DFT results

Q: What does r²SCAN give for Lu2TeS (space group R3m) (remark: without LO-TO splitting)?
A: The highest optical phonon frequency at Γ is 301 cm⁻¹.